DFT results

GGA-PBEsol run on MgCrO3 (#221) finished: mean atomic volume = 10 Å^3/atom
LDA run on ScInAlN3 (#4) finished: mean atomic volume = 13 Å^3/atom
SevenNet-0 (machine-learned potential) run on Sn4Ge3Si3 (#160) finished: mean atomic volume = 27 Å^3/atom
GGA-PBE run on Mn2AlSn2 (#64) finished: mean atomic volume = 17 Å^3/atom